Simulation summary

1. hydroxylated m-HfO2(-111) with terminal and bridging OH coverages of 2.3 and 2.3 nm⁻², N atom (in C2H7N, which has no bond to the surface; bonded to H and 2 C) of reacted Hf(NMe2)4 (split into C6H18HfN3 (on Hf and O) and C2H7N (with H from the slab, with no bond to the surface)), coverage 0.76 per nm²: r²SCAN ΔSCF on r²SCAN+rVV10 geometries (remark: its lab check passed, but had no case like this; other products may be lower) EB(N 1s) (adsorbate-free surface E_vac = 0, calibrated to one experimental line) 404.12 eV